Calculated properties

Ni12In2AlGa (I4/mmm), -2.4% biaxial strain in the (001) plane, other dimensions held
functional: DFT (PBEsol)
density of states within about 0.4 eV of the Fermi level: 0.996 states/eV per atom
spin polarisation near the Fermi level: -23.14 %
largest spin moment on one atom: 0.300 μB
energy relative to the unstrained cell: 19.09 meV/atom
mean in-plane stress, positive in tension: -11.17 GPa